Calculated properties

Within r²SCAN, a Ga atom (bonded to 4 O; 3.93 Å from the defect) at an O vacancy holding one H (charge -1; as H on metal; the missing O was bonded to 2 In and 2 Zn; nearest metals Zn at 1.7 Å, Zn at 1.9 Å, In at 2.7 Å, In at 2.7 Å and Ga at 3.2 Å) in amorphous InGaZnO4 (cooled at 270 K/ps) (remark: not checked against measurements; a learned potential made the glass; metals trap two of the electrons, and in HSE06 such forms are almost never as stable as charge +1; includes a lasting rearrangement of the glass; without the cell's charged background, about 0.2 eV higher per unit of positive charge; with the core hole its sign may differ) is found to have a ΔEB(Ga 1s, initial state) with respect to the pristine-film Ga average of 0.41 eV and a defect-induced initial-state shift in the Ga 1s binding energy of the same atom of 0.34 eV.
Within r2SCAN-D4//ωB97X-D3(BJ), the gas-phase dissociative ionization e⁻ + TaEtCl → TaEt + Cl⁺ + 2 e⁻ (remark: not checked against measurements; a ground state's spin is unsure) is found to have a thermochemical onset at 0 K of 18.49 eV.
Within BEEF-vdW on rev-vdW-DF2 geometries, an ordered monolayer of the sulfonic acid C18H38O3S (R-SO3H → RSO3* + H*, R = octadecyl, H* on a surface anion) on bare Cu2O(111) (4.84 molecules per nm², 3 per cell) (remark: not checked against measurements; a non-stoichiometric surface may be more stable; not every molecule is bonded to the surface; protons moved, so the layer isn't quite the equation's product; includes a rearrangement of the surface) is found to have a ΔE_rxn per molecule (vs uncoated surface + gas, negative if favourable) of -2.39 eV.
the gas-phase protolysis Rh(cod)Cp + N2H4 → Rh(NH2NH)(cod) + CpH (cod: 1,5-cyclooctadiene) was studied in transition-state theory with Eckart tunneling on PBE0-D3(BJ)//ωB97X-D3(BJ) (remark: the same calculation in ωB97M-V missed its lab check on rates), where its log10 k at 100 °C (high-pressure limit, k in cm³ molecule⁻¹ s⁻¹) equals -31.8, its log10 k at 200 °C (high-pressure limit, k in cm³ molecule⁻¹ s⁻¹) equals -28.2, its log10 k at 300 °C (high-pressure limit, k in cm³ molecule⁻¹ s⁻¹) equals -25.9 and its log10 k at 400 °C (high-pressure limit, k in cm³ molecule⁻¹ s⁻¹) equals -24.2.
the gas-phase dissociative ionization e⁻ + MgCl(SMe) → MgCl + SMe⁺ + 2 e⁻ was studied in B2GP-PLYP-D3(BJ)//ωB97X-D3(BJ) (remark: not checked against measurements), where its thermochemical onset at 0 K equals 12.24 eV.
the decomposition of adsorbed Ni(CH3N(CH2)CH2CH2N(CH3)CH3)Cl2 to adsorbed NiCl2 and CH3N(CH2)CH2CH2N(CH3)CH3 species on the Al/Ni-terminated (110) surface of NiAl was studied in optB88-vdW//rev-vdW-DF2 (remark: the same calculation in rev-vdW-DF2 missed its lab check; the barrier may be far too high, as the path may not begin at the reactant's lowest pose), where its activation energy from the adsorbed reactant equals 0.65 eV.
the reaction B2* → 2 B* on Mo(321) was studied in harmonic transition-state theory on optB88-vdW//rev-vdW-DF2 (remark: the same calculation in rev-vdW-DF2 missed its lab check on barriers), where its log10 of the forward rate coefficient in s⁻¹ at 200 °C equals 2.4, its log10 of the forward rate coefficient in s⁻¹ at 300 °C equals 4.3, its log10 of the forward rate coefficient in s⁻¹ at 400 °C equals 5.6 and its log10 of the backward rate constant in site⁻¹ s⁻¹ at 300 °C and unit coverages equals 5.4.
Within one-shot HSE06 on r2SCAN+rVV10 orbitals and geometries, a substrate-free ZrO2 film 3 cation layers thick, cut parallel to the (101) plane of the tetragonal P42/nmc crystal (indexed with a = 3.6 Å, b = 3.6 Å, c = 5.2 Å, 4 × (O → 2 F) per 45 Å² surface cell on each side) (remark: not checked against measurements; it may have no barrier to the lower form; only metastable; the k-mesh can miss a band edge) is found to have a VBM depth below the mean vacuum level of the two faces of 11.04 eV, an EA (average of both surfaces) of 4.89 eV and a calculated band-gap energy (counting any surface states) of 6.14 eV.
initially bare CoSi2(111), ending in a Si-Co-Si trilayer, after adsorbing 3.6 F per nm² (1.10 nm² surface cell) was studied in rev-vdW-DF2//r2SCAN+rVV10, where its work function equals 5.89 eV and its Δφ vs. the unmodified surface equals 0.60 eV.
Vacancy-mediated silver diffusion in Si2Ti in Fddd (replacing silicon, with a silicon-site vacancy as its partner, axes labelled in order of increasing length a, b, c) was studied in RPBE on r2SCAN geometries (remark: not checked against measurements), where its solute–vacancy binding enthalpy at 0 K (positive when the pair is bound) equals 0.60 eV.
the aqueous cleavage of the Si-O bond of SiF2-O in the ring SiF2O(SiH2O)3 (a cluster model of SiO2) by HF2⁻ (associative attack at 1 molar etchant, with 3 more water molecules included explicitly) was studied in B3LYP-D4/C-PCM (remark: this method missed its lab check), where its ΔG(lower → upper point) at T = 25 °C using the barrier-determining pair from ωB97M-V equals 31.7 kJ mol⁻¹.
Within HSE06+D3(BJ)//r2SCAN+rVV10, Cu_6 cluster on the clean MgO(100) surface (lowest-energy geometry found, no chemical reaction with the support) (remark: the same calculation in r2SCAN+rVV10 missed its lab check) is found to have an energy released per atom when isolated adatoms aggregate into the cluster (positive if exothermic) of 1.19 eV, a per-atom atomization energy of the supported cluster, to free atoms and the bare surface of 2.30 eV and a dissociation energy into adsorbed 4-atom and 2-atom clusters of 1.96 eV.